When triclinic Ba2TeSe2S in P1, No. 1 is calculated with optB88-vdW (remark: doubtful: the k-mesh, or the interpolation on it, may be too coarse), the mixing energy relative to Ba2Se3S and Ba2Te3S in the P1 structure is -2.247 meV per atom.